Calculated properties

Calculations on Zn and Ti co-doped wurtzite AlN (12.5% and 12.5% of cation sites, respectively) (zero stress, single Al₃₆Zn₆Ti₆N₄₈ SQS, monodomain state) with DFT-LDA (remark: not checked against measurements) yield an elastic stiffness coefficient c11 (Voigt notation) of 349 GPa, an elastic stiffness coefficient c12 (Voigt notation) of 151 GPa, an elastic stiffness coefficient c13 (Voigt notation) of 127 GPa, an elastic stiffness coefficient c33 (Voigt notation) of 290 GPa and an elastic stiffness coefficient c44 (Voigt notation) of 97 GPa.